r²SCAN predicts that HfNbFe₂ (Fm3̄m, no. 225) has an interband contribution to ε2 at 3 eV of 20 and an interband contribution to ε2 at 5 eV of 12.
r²SCAN+rVV10 predicts that K₂MgBeP₂ (Ibam, no. 72) has an E_f of -0.62 eV per atom.
r²SCAN gives CuInSeS (I2₁2₁2₁, no. 24) a centre of gravity of the occupied Se 4p states with respect to the top of the valence band of -3.62 eV, a 3p-projected electron count per S site in the occupied bands of 4.8 and a centre of gravity of the occupied S 3p states with respect to the top of the valence band of -4.13 eV.
r²SCAN predicts that BaMoFeP₂ (I4̄m2, no. 119) has an interband contribution to ε2 at 3 eV of 9.9 and an interband contribution to ε2 at 5 eV of 8.0.
r²SCAN gives MgZr5In3 (P63/mcm) a mean Bader charge on zirconium atoms of 0.80 e and a mean Bader charge on indium atoms of -1.72 e.
r²SCAN+U+rVV10 gives CrSn₃Br₂Cl₆ (C2/m, no. 12) a cell volume per atom of 29.0 Å^3/atom.
r²SCAN gives Y₄Ir₃Au (P4/mmm, no. 123) an unscreened Drude plasma energy of 5.29 eV, a minimum unscreened plasma energy over polarizations of 5.20 eV, a lowest plasmon excitation energy of 12.28 eV, a −ε′/ε″ (633 nm) of 0.53, a fraction of incident sunlight absorbed by an opaque specimen of 39 % and a daylight transmittance of a 10 nm film of 43 %.
r²SCAN+rVV10 gives C₂₀H₁₄O₂S₂ (C2/c, no. 15) an energy spacing of the two uppermost valence bands of 0.00 eV.